Computed values

With RPBE on rescaled rev-vdW-DF2 geometries, we obtain for Al in place of one Ti atom 4.5 Å below the Si-terminated C49-TiSi2(021) surface (axes a < c < b) (remark: the same calculation in rev-vdW-DF2 missed its lab check on pure metals; the real surface would probably be partly covered by its own adatoms; metastable, as a structure with a displaced host atom lies lower) a substitution energy E_sub (Al on the Ti site, elemental solid reference states) of 3.30 eV.
With rev-vdW-DF2, we obtain for Sb in place of one Si atom 4.4 Å below the Co/Si-terminated CoSi(100) surface (remark: this method missed its lab check on pure metals; the clean slab may be magnetic) a formation energy of substitutional Sb at the Si site relative to SbH3(g) − 3/2 H2(g) and Si(s) of 1.20 eV.
With RPBE on rescaled rev-vdW-DF2 geometries, we obtain for one phosphorus atom incorporated on the silicon sublattice of CoSi2 at 3.8 Å below the Co/Si-terminated (110) face (remark: the same calculation in rev-vdW-DF2 missed its lab check on pure metals) a formation energy of substitutional P at the Si site relative to PH3(g) − 3/2 H2(g) and Si(s) of 0.27 eV.
Calculations on one fluorine atom incorporated on the nickel sublattice of NiAl at 0.2 Å below the Al/Ni-terminated (110) face (fluorine relaxes away from the ideal site) with BEEF-vdW on rescaled rev-vdW-DF2 geometries (remark: the same calculation in rev-vdW-DF2 missed its lab check on pure metals) yield a substitution energy with F referenced to HF(g) − ½ H2(g) and Ni to ferromagnetic bulk Ni of -0.41 eV and an E_segr from a like site at 4.2 Å depth to this site (negative if exothermic) of -2.30 eV.
Calculations on a substitutional N impurity at a lattice site 4.7 Å beneath the (111) surface of Al (nitrogen relaxes away from the ideal site) with RPBE on rescaled rev-vdW-DF2 geometries (remark: the same calculation in rev-vdW-DF2 missed its lab check on pure metals) yield a formation energy of substitutional N at the Al site relative to NH3(g) − 3/2 H2(g) and Al(s) of 1.43 eV.
Calculations on a substitutional Br impurity at a lattice site 0.7 Å beneath the (10-10) surface of Ru (bromine relaxes away from the ideal site) with BEEF-vdW on rescaled rev-vdW-DF2 geometries (remark: the same calculation in rev-vdW-DF2 missed its lab check on pure metals) yield an E_sub (Br from HBr(g) − ½H2(g), Ru to Ru(s)) of -0.57 eV and an E_segr from a like site at 4.6 Å depth to this site (negative if exothermic) of -5.01 eV.
Calculations on Ir on Ti's site in amorphous Ti35Al15N50 (mean over sites) with PBEsol on r2SCAN geometries (remark: not checked against measurements; a learned potential made the glass) yield a substitutional formation energy referenced to bulk Ir and bulk Ti of 3.60 eV.
With r2SCAN+rVV10 on rescaled rev-vdW-DF2 geometries, we obtain for the W_Si defect 2.1 Å beneath the Sc-terminated (010) surface of ScSi (axes c < a < b, W relaxes off the site) (remark: the same calculation in rev-vdW-DF2 missed its lab check on pure metals; a host atom moved far off its site) a substitution energy E_sub (W on the Si site, elemental solid reference states) of 3.45 eV.
Calculations on a single W_Ir defect on a site 0.7 Å under the stepped (211) surface of Ir with r2SCAN+rVV10 on rescaled rev-vdW-DF2 geometries (remark: the same calculation in rev-vdW-DF2 missed its lab check on pure metals) yield a substitution energy E_sub (W on the Ir site, elemental solid reference states) of -0.94 eV and an E_segr from a like site at 4.6 Å depth to this site (negative if exothermic) of 0.14 eV.
With RPBE on rescaled rev-vdW-DF2 geometries, we obtain for a substitutional As impurity at a lattice site 2.3 Å beneath the (111) surface of Pt (remark: the same calculation in rev-vdW-DF2 missed its lab check on pure metals) a formation energy of substitutional As at the Pt site relative to AsH3(g) − 3/2 H2(g) and Pt(s) of -0.84 eV and an E_segr from a like site at 4.6 Å depth to this site (negative if exothermic) of -0.39 eV.
Calculations on Cu_Al in the surface plane of γ-TiAl(110) (Al termination) (Miller indices refer to the four-atom cell) with r2SCAN+rVV10 on rescaled rev-vdW-DF2 geometries (remark: the same calculation in rev-vdW-DF2 missed its lab check on pure metals; the slab may have a lower magnetic state) yield a substitution energy E_sub (Cu on the Al site, elemental solid reference states) of 0.79 eV and an E_segr from a like site at 5.5 Å depth to this site (negative if exothermic) of -0.07 eV.
With rev-vdW-DF2, we obtain for Sn in place of one Rh atom 4.3 Å below the Al/Rh-terminated RhAl(110) surface (remark: this method missed its lab check on pure metals) a formation energy of substitutional Sn on the Rh site (relative to bulk solid α-Sn and Rh) of 4.43 eV.